Calculated properties

InGaZnO4 (P2/m), Ir on Ga's site, Ga and Zn ordered in rows, charge +1, spin 1/2, about Cs symmetry, nucleus: Zn with 4 O at 1.95 to 2.05 Å, 3.45 Å from the atom with the most spin, mean of 2 alike / HSE06 (remark: the isotropic part lacks core polarization) / a_iso(⁶⁷Zn) 6.95 MHz / ⁶⁷Zn dipolar hyperfine coupling T (A∥ = a_iso + 2T) 0.95 MHz
amorphous SiO₂ surface bearing 4.1 OH groups per nm², reaction O-H* + (O)2Zr(NMe2)2* → (O)3Zr(NMe2)* + HNMe2 (later ligand exchange; following O-H* + Zr(NMe2)4 → O-Zr(NMe2)3* + HNMe2 and then O-H* + O-Zr(NMe2)3* → (O)2Zr(NMe2)2* + HNMe2; the grafted Zr is bonded to two O of the surface), surface cell area 1.45 nm² / rev-vdW-DF2//r2SCAN+rVV10 (remark: not checked against measurements; may be largely strain; one patch of a glass that a learned potential made) / reaction energy including product desorption 0.23 eV / reaction energy with products still adsorbed -0.73 eV / desorption energy of the volatile product 0.96 eV
Σ15 (5-12)[11-2] symmetric tilt grain boundary in bcc Nb / PBEsol (remark: the same calculation in r2SCAN missed its lab check) / grain boundary energy per unit area 1.320 J/m^2
c-elemental silicon, Fᵢ–Pt_Si pair, defect charge 0, near-Cs geometry, strictly C1 / r2SCAN / shortest F–Si bond length at the defect (64-site supercell, single k-point) 1.719 Å / net integrated spin magnetization 1 μ_B
rhombohedral barium metatitanate, B_O, using elemental reference phases for the atomic chemical potentials / r2SCAN with HSE06 band edges (remark: an unsure finite-size correction; not checked against measurements) / formation energy (E_F = E_g/2) 0.71 eV / q minimizing the formation energy E_f(q) at E_F = E_g/2 above the VBM 5 e
Pd2Si (P-62m), Pd on Si's site, site of multiplicity 2 and symmetry -6.., lowest such form found / PBEsol + dilute-defect thermodynamics (remark: not checked against measurements; the crystal distorts easily, so it may depend on the cell) / E_f^eff (300 °C, stoichiometric) 1.77 eV / Arrhenius formation energy at 300 °C in Pd-rich material (0.2 at.% excess Pd) 0.01 eV / Arrhenius formation energy at 300 °C in Si-rich material (0.2 at.% excess Si) 2.98 eV
asymmetric 27.8° grain boundary (2 -8 7)/(-10 4 1) (Σ13) in fluorite AuAl2 / PBEsol (remark: not checked against measurements; may depend on the cell's size) / grain boundary energy per unit area 0.9 J/m^2
diamond-cubic germanium, O_Ge, most stable configuration of each charge state / HSE06 / lowest principal value of the force dipole tensor at defect charge q = -1, Fermi level at the top of the valence band (positive when it dilates the crystal) -12.9 eV / second-largest principal value of the elastic dipole tensor P_ij at q = -1 with the Fermi level at the valence band edge (positive sign for expansion) -5.3 eV / largest principal elastic dipole component, q = -1, Fermi level referenced to and set at the VBM (positive sign for lattice dilation) 3.0 eV
amorphous phase of Si₄O₅N₂, reaction Si-N + NH3 → Si-NH2 + H-N of one molecule with one Si-N bond, arithmetic mean across 3 typical bonds / r2SCAN+rVV10 (remark: this method missed its lab check on reaction energies; a learned potential made the glass; at some sites the attacked bond doesn't fully break) / E(product) − E(empty glass) − E(free molecule) 1.76 eV
BBB(ads) → B2(ads) + B(ads) on Si-terminated RhSi(011) (MnP type, axes b < a < c) / harmonic transition-state theory on optB88-vdW//rev-vdW-DF2 (remark: the same calculation in rev-vdW-DF2 missed its lab check on barriers) / log10(k_f/s⁻¹) at 200 °C 3.1 / log10(k_f/s⁻¹) at 300 °C 4.8 / log10(k_f/s⁻¹) at 400 °C 5.9 / log10(k_rev/s⁻¹) at 300 °C, per site at unit coverages 11.4
interstitial H near the interface of SiO2 on Si(001) under 1.5% biaxial tension, 8.2 Å into the Si from interface 1, bonded to 2 Si at charge +1, bonded to 1 Si at charge -1 / HSE06 (remark: one site in one model; this method missed its lab check) / energy of the +1/-1 charge transition level above the valence-band maximum of silicon 0.69 eV / E_C − E_t (+1/-1, Si) 0.19 eV / (+1/-1) charge transition level above the VBM of amorphous SiO₂ 4.19 eV / thermodynamic transition level (+1/-1), energy below the conduction band minimum of amorphous SiO₂ 3.29 eV
YAl₃ (No. 194), Va_Y / PBEsol + dilute-defect thermodynamics (remark: the same calculation in r2SCAN missed its lab check on diffusion in compounds) / E_f^eff (300 °C, stoichiometric) 1.90 eV / Arrhenius formation energy at 300 °C in Al-rich material (0.2 at.% excess Al) 0.70 eV / Arrhenius formation energy at 300 °C in Y-rich material (0.2 at.% excess Y) 3.78 eV
Si–O bond cleavage in SiH₂(OSiH₃)–OSiH₃ (HSQ cluster model) by H₃PO₄ in aqueous solution, associative attack at 1 molar etchant, with 3 more water molecules included explicitly / ωB97M-V/C-PCM//B3LYP-D4 (remark: this method missed its lab check; in ωB97M-V/SMD it lies below a neighboring minimum, so is no barrier from that side) / ΔG(TS3, Si–O cleavage) vs. separated reactants at 25 °C 49.7 kJ mol⁻¹
cleavage of the Si-N bond in SiF₃-NHSiH₃ (Si3N4 cluster model) by aqueous HF in the presence of acetic acid, 3 extra explicit H2O, [preassociated etchant] = 1 M, associative mechanism / r2SCAN-D4/SMD//B3LYP-D4 (remark: this method missed its lab check; ωB97M-V's Si-N barriers are far below those from measured etch rates) / Gibbs free energy of activation ΔG‡ at 25 °C for the greatest climb from the reactants or any previously reached minimum 36.9 kJ mol⁻¹ / log10 k (Eyring, per bond, k in s⁻¹, 25 °C, 1 M preassociated etchant) 6.3
SiMe4 adsorbed on fluorinated α-Al2O3(0001), with 15.3 bridging F per nm², adsorbed without dissociation, 0.73/nm² / r2SCAN+rVV10 / surface deformation energy 0.00 eV / distortion energy of the adsorbate, E_dist,ads 0.00 eV / interaction energy of adsorbate and substrate frozen in their adsorbed geometries -0.28 eV / nonlocal dispersion component of E_ads -0.24 eV
Σ5 (210)[001] symmetric tilt grain boundary in bcc W / RPBE (remark: the same calculation in r2SCAN missed its lab check) / grain boundary energy per unit area 2.534 J/m^2
the transition state of the gas-phase oxidative addition RhCl(CO)2 + SiH4 → RhH(SiH3)Cl(CO)2, singlet path, step 2 of 2 / ωB97X-D3(BJ) / absolute value of the imaginary frequency 124 cm^-1 / Hirshfeld partial charge summed over the first reactant's atoms 0.05 e
Ir(CH3C(O)CHC(CH2)O)(CO)2 adsorbed on Si-terminated IrSi(011) (axes b < a < c) / RPBE//rev-vdW-DF2 (remark: the same calculation in rev-vdW-DF2 missed its lab check; a bond is so stretched that an adsorbate may be little more than its pieces) / formation energy w.r.t. Ir(s) + CH₄(g) + H₂O(g) + H₂(g) 9.51 eV
amorphous Si₄₄N₆₂H₂₆ (a model of SiN:H at 20 at.% H concentration), reaction Si-N + NH3 → Si-NH2 + H-N of one molecule with one Si-N bond, at one 1.79 Å bond picked for a low transition state and for a low product, with the attacked Si bonded to 1 H and 3 N, and the leaving N to 1 H and 2 Si at angles of 109° and 136° to the bond / rev-vdW-DF2 on r2SCAN+rVV10 geometries (remark: the same calculation in r2SCAN+rVV10 missed its lab check on reaction energies; the glass is a bond-switching model; includes a lasting rearrangement of the glass) / E(product) − E(empty glass) − E(free molecule) -0.75 eV
gas-phase formation of SH⁺ from Ga(SH)⁺ by elimination of atomic Ga / ωB97M-V//ωB97X-D3(BJ) (remark: not checked against measurements) / ΔE of dissociation at 0 K 5.04 eV
reaction Ru(CO)₃(N₂)(g) → Ru(CO)₃(g) + N₂(g) / CCSD(T)//ωB97X-D3(BJ) (remark: not checked against measurements; some of this molecule's thresholds have a large triples correction) / bond dissociation energy (BDE) at 0 K 0.87 eV
gaseous HOSiH2OSiH2OH / ωB97X-D3(BJ) / electric dipole magnitude 2.44 D
antiparallel (AP) bilayer ZrSe₂ at 50% of the sliding displacement from AbC/AcB to AbC/BaC, in-plane lattice strained +4% along both axes, site letters run upward, cations lowercase and anions uppercase / HSE06-D3(BJ) on r2SCAN+rVV10 geometries (remark: not checked against measurements; sensitive to the layer spacing, which this method didn't relax) / total energy relative to the AbC AcB stacking 25.12 meV per unit cell
reaction of [As(OH)₃] with C₃H₄O₄ in water to give [As(C₃H₃O₄)(OH)₂] and H₂O, ligand, in any protonation state: malonate / DLPNO-CCSD(T)/CBS//B3LYP-D4 plus ωB97M-V/SMD solvation with no outer waters (remark: not checked against measurements, and ωB97M-V/SMD's mean absolute error on binding constants is 8.1 log units) / decimal logarithm of the equilibrium constant K at 25 °C -1.6